Simulation summary

formula & symmetry & theory & plasma frequency [eV] & rms Fermi velocity [×10⁵ m/s] & resistivity times mean free path [×10⁻¹⁶ Ω m²] & lowest plasma frequency [eV] & highest plasma frequency [eV] & resistivity times mean free path along best axis [×10⁻¹⁶ Ω m²] \\
\hline
tetragonal PdRh₂Mg₂Sc₅ & P4/mbm & r2SCAN & 2.62 & 2.51 & 21.5 & 1.95 & 3.60 & 14.9 \\
orthorhombic IrHf₃C & Cmcm & r2SCAN & 2.63 & 2.39 & 19.3 & 1.85 & 3.66 & 11.3 \\
Y5CoSe4 & I4/m & r2SCAN & 0.45 & 1.30 & 357 & 0.41 & 0.52 & 244 \\
tetragonal PdSrSi₃ & I4mm & r2SCAN & 5.22 & 7.91 & 15.1 & 3.99 & 5.74 & 13.1 \\
monoclinic Co₇Fe₃ & C2/m & r2SCAN & 7.13 & 5.58 & 7.23 & 7.03 & 7.30 & 6.47 \\
tetragonal Rh₄TiY₂P₃ & P-4m2 & r2SCAN & 2.06 & 2.30 & 28.5 & 2.03 & 2.07 & 27.9 \\
orthorhombic CuMg₂ & Fddd & r2SCAN & 5.75 & 8.97 & 14.0 & 5.20 & 6.33 & 12.0 \\
Hf2CuGa3 & Cm & r2SCAN & 3.69 & 5.04 & 18.8 & 3.04 & 4.36 & 14.1 \\
Ti3MoC4 & R-3m & r2SCAN & 4.00 & 5.12 & 16.6 & 3.89 & 4.06 & 15.7 \\
orthorhombic GaPt₅Sc₂ & Pbam & r2SCAN & 2.92 & 3.10 & 20.8 & 2.82 & 3.06 & 20.5 \\
rhombohedral AgPt₂NiSc₄ & R-3m & r2SCAN & 4.89 & 5.13 & 11.3 & 4.71 & 4.98 & 10.8 \\
rhombohedral ZnAg₆ & R-3m & r2SCAN & 8.52 & 13.0 & 9.10 & 8.21 & 8.67 & 8.81 \\